Calculated properties

DD-PBE0 on HSE06 geometries gives a pair made of a substitutional La impurity at the Zr site and interstitial H in zircon (ZrSiO4) (+1 charge state, S = 1/2, symmetry close to C1) (remark: this charge is never the stable one) a N↑ − N↓ summed over all H atoms of 0.00 electrons, a N↑ − N↓ summed over all La atoms of 0.01 electrons, a N↑ − N↓ summed over all O atoms of 1.03 electrons, a N↑ − N↓ summed over all Si atoms of -0.01 electrons and a N↑ − N↓ summed over all Zr atoms of -0.02 electrons.